First-principles data

crystal, space group, functional, theoretical E_g [eV]
BaYCuTe3, Cmcm, HSEsol, 1.1